First-principles data

- amorphous InGaZnO4 with 6.9 OH per nm², C atom (in C3H8AlO2; bonded to H, O and 2 C) of the adsorbed product of the step O-AlMe(OiPr)* + H2O → O-Al(OH)(OiPr)* + CH4 (earlier: AlMe2(OiPr) monomer binds at O-H and loses Me as CH4), coverage 0.86 per nm²: r²SCAN ΔSCF on r²SCAN+rVV10 geometries (remark: its lab check passed, but had no case like this; one small patch, and a learned potential made the glass; the surface is metastable, as it has a lower form; the product may have lower forms) C 1s core-level binding energy (CLBE, from the surface's pre-adsorption vacuum level, aligned to one measured peak) 291.46 eV
- reaction AlH(CH3)2(g) + SiHCl3(g) → Al(SiCl3)(CH3)2(g) + H2(g): r²SCAN-D4//ωB97X-D3(BJ) (remark: not checked against measurements) Δ‡H at 298 K (singlet PES, referenced to separated reactants) 67.1 kJ mol⁻¹
- MoSi2 (C11b), (338)[1-10] symmetric tilt grain boundary: PBEsol (remark: not checked against measurements) work of separation (W_sep) 3.47 J/m²
- amorphous 1:1:2 indium-gallium-zinc oxide, O atom (bonded to 3 In and 1 Zn; 3.33 Å from the defect) at interstitial H (charge -1; as H on metal; nearest metals Zn at 1.7 Å, Zn at 1.7 Å, Ga at 2.5 Å, Zn at 3.0 Å and Ga at 3.2 Å): LAK on r²SCAN geometries (remark: such values missed their lab check; a learned potential made the glass; usually not the lowest form at this charge) ¹⁷O quadrupole coupling constant (C_Q) -2.44 MHz
- α-quartz SiO2 in P3221, As on Si's site next to Mg on Si's site, charge 0, spin 1/2, about C1 symmetry, nucleus: As with 4 O at 1.62 to 1.70 Å, part of the defect, 4.19 Å from the atom with the most spin: DD-PBE0 on HSE06 geometries (remark: HSE06, which gave the structure, may spread the hole too far; the isotropic part lacks core polarization) ⁷⁵As isotropic hyperfine coupling constant a_iso -2.24 MHz, axial hyperfine interaction parameter b for ⁷⁵As (where A∥ = a + 2b) 0.13 MHz
- SiMe3Cl adsorbed on TiN(111), with a full layer of NH in the places of the next N, associative (non-dissociative) adsorption at 1.08 nm⁻²: rev-vdW-DF2 (remark: not checked against measurements; an idealized termination) adsorption energy E_ads (negative = exothermic) -0.42 eV
- polar orthorhombic (Pca21) HfO2 with Ce on 6.25% of the cation sites, in-plane cell vectors of the polar phase's (001) plane scaled by -1% biaxial strain, own orientation of lowest energy, one special quasi-random Hf30Ce2O64 cell: PBEsol (remark: not checked against measurements) energy relative to the polar orthorhombic Pca2_1 film 0.0 meV per formula unit
- pristine Pt(111), tricarbonyl(trimethylenemethane)ruthenium adsorbed on a full inhibitor layer of acetylacetone (enol) (bound by Hacac → C5H7O2* + ½ H2; 2.4 per nm²), less one molecule per cell,, 1.67 nm² surface unit cell: r²SCAN+rVV10 shortest C–Pt distance between the molecule and the surface (C in the molecule, Pt in the surface) 1.97 Å, precursor Ru height above the top non-hydrogen atom of the undisturbed layer -1.4 Å, net molecular charge in the adsorbed state (Bader partitioning) -0.29 e
- antiparallel bilayer of WSe2 midway between AbA BaB and AbA CbC stacking, stacking listed bottom to top, anions in uppercase: optB86b-vdW (remark: not checked against measurements; sensitive to the choice of valence shells) E − E(AbA BaB) 25.50 meV per unit cell, interlayer separation measured between the facing planes of atoms 3.342 Å
- Mo adatom on free-standing graphene with a tetravacancy (one C and its three nearest neighbours removed): RPBE on r²SCAN+rVV10 geometries (remark: the same calculation in r2SCAN+rVV10 missed its lab check) Eb at the lowest-energy site, relative to the free atom (positive = bound) 3.64 eV, ΔE at the most stable site, relative to an adatom on the defect-free sheet -3.81 eV
- homoepitaxial Rh adatom on Rh(111) under 1.5% biaxial tensile strain: PBEsol (remark: functionals disagree on its spin) d_min(adatom–Rh) at the saddle point of the lowest-energy hopping path 2.38 Å, adatom height at the transition state of the easiest hop, relative to the clean surface's outermost atom 1.86 Å, q_Bader at the saddle point of the easiest hop 0.01 e, absolute value of the Hirshfeld-projected spin moment on the adatom, easiest-hop TS 0.00 Bohr magnetons
- Zr2Al2O7 with an amorphous structure, reaction Al-O + NH3 → Al-NH2 + H-O of one molecule with one Al-O bond, single typical site, bond length 1.85 Å, target Al coordination: 6 O, leaving O coordination: 2 Al and 1 Zr, angles to the bond at O: 111°, 114°: transition-state theory on r²SCAN+rVV10 (remark: not checked against measurements; a learned potential made the glass; other bonds change too; the search is unsure in glasses with a metal; the attacked bond doesn't fully break; no tunnelling or back reaction) log10(k/s⁻¹) at 400 °C, with the molecule already next to the bond 11.5, log₁₀ k_eff (effective rate per bond in s⁻¹, equilibrium with 1 bar gas, 400 °C) -14.7, log10(k/s⁻¹) at 900 °C, with the molecule already next to the bond 12.3, log₁₀ k_eff (effective rate per bond in s⁻¹, equilibrium with 1 bar gas, 900 °C) -6.6
- pristine W(110), reaction MoO2Cl2 → MoOCl2* + O* at a full inhibitor layer of acetic acid (bound by AcOH → C2H3O2* + ½ H2; 7.4 per nm²), 1.48 nm² surface unit cell: optB88-vdW//r²SCAN+rVV10 (remark: not checked against measurements; from a constrained structure, not a true saddle; the inhibitors move aside, over an unknown barrier; the top may be a constrained point on the way into the layer) apparent activation energy relative to the separated reactants 1.60 eV, TS energy on the inhibited surface relative to that on the uninhibited surface, each at its best site 5.89 eV
- Al(N(CH3)2)F* → AlF* + N(CH3)2* on the Al/Co-terminated CoAl(110) surface: harmonic transition-state theory on r²SCAN+rVV10//rev-vdW-DF2 (remark: the same calculation in rev-vdW-DF2 missed its lab check on barriers; the slab's lower magnetic state isn't used) log10 of the forward rate constant in s⁻¹ at 200 °C 8.7, log10 of the forward rate constant in s⁻¹ at 300 °C 9.3, log10 of the forward rate constant in s⁻¹ at 400 °C 9.8, lg(k_rev/s⁻¹) at 300 °C, site-normalised, unit coverages 9.0
- the gas-phase dissociation IrOI2⁺ → IrI2 + O⁺: ωB97M-V//ωB97X-D3(BJ) (remark: not checked against measurements; unsure, as CCSD(T) disagrees; a ground state's spin is unsure) dissociation energy (T = 0 K) 8.85 eV
- LaPdSb2 in P4/nmm, relaxed using the r2SCAN functional: LAK + Boltzmann transport with a constant relaxation time (remark: the same calculation in r2SCAN missed its lab check on Hall coefficients for a constant mean free path; without dispersion, so weakly bound layers or chains may lie too far apart; the mean Hall coefficient's sign depends on the scattering that is assumed; so anisotropic that a polycrystal's value can lie far from the mean) low-field ordinary Hall constant at 295 K for a field applied along the a direction (positive if hole-like) -0.128 ×10⁻¹⁰ m³/C, low-field ordinary Hall coeff. (295 K, B ∥ c, n-type negative) 0.255 ×10⁻¹⁰ m³/C, orientation-averaged normal Hall coefficient at 295 K (low field, negative for n-type conduction) 0.000 ×10⁻¹⁰ m³/C
- single Au adatom at a close-packed step of Mo(110): r²SCAN+rVV10 (remark: the slab's magnetism may be an artefact) minimum Mo distance at the step's foot 2.66 Å, qB at the foot of the step -0.72 e, absolute Hirshfeld spin moment at the foot of the step 0.00 Bohr magnetons
- the reaction AlH3(N(CH3)3)* → AlH3* + N(CH3)3* on Al-terminated θ-CuAl2(001) precovered with 15.7 Al per nm², 1.46 nm² cell: RPBE//rev-vdW-DF2 (remark: the barrier may be too high, as the path starts above the reactants' lowest state; only an estimate, as no saddle converged) activation energy from the adsorbed reactant 0.71 eV, energy of the activated complex relative to the reactant in the gas phase 0.32 eV, ETS(covered) − ETS(clean), both relative to the gas phase 0.63 eV
- amorphous 1:2:1 indium-gallium-zinc oxide, O atom (bonded to 3 In and 1 Zn at 2.10 to 2.20 Å), no defects, quench #3: r²SCAN with semicore states (remark: such values missed their lab check; a learned potential made the glass) ¹⁷O quadrupole coupling constant (C_Q) -2.93 MHz
- an extra Na atom in borosilicate glass with four B to 15 Si, charge +1, Fermi level at mid-gap, mean over cells' lowest sites: HSE06 on r²SCAN geometries (remark: not checked against measurements; the glass is a bond-switching model) incorporation energy relative to an isolated Na atom -2.91 eV
- the gas-phase ion-pair formation e⁻ + SeO2F → SeO2⁺ + F⁻ + e⁻: PBE0-D3(BJ)//ωB97X-D3(BJ) (remark: not checked against measurements) thermochemical threshold Eth(0 K) 10.22 eV
- pair of neutral Na and Si atoms in vacuum, lowest state found, impact parameter b = 0, vs. Ecm: scalar-relativistic MP2 (remark: not checked against measurements) distance of closest approach r0 at E = 1 eV 1.903 Å, distance of closest approach r0 at E = 3 eV 1.725 Å, distance of closest approach r0 at E = 10 eV 1.392 Å, distance of closest approach r0 at E = 30 eV 1.061 Å, distance of closest approach r0 at E = 100 eV 0.789 Å, distance of closest approach r0 at E = 300 eV 0.581 Å
- clean (110) surface of InP following HCl adsorption to a coverage of 0.7 molecules/nm², removal of one surface atom as InCl(g), surface unit cell of 1.47 nm²: r²SCAN+rVV10 (remark: not checked against measurements; an upper bound) removal energy at the easiest site found, with any ligands taken from the surface 2.95 eV
- reaction NbOF(g) + e⁻ → NbF⁻(g) + O(g): B2GP-PLYP-D3(BJ)//ωB97X-D3(BJ) (remark: not checked against measurements; a ground state's spin is unsure) thermochemical threshold Eth(0 K) 6.83 eV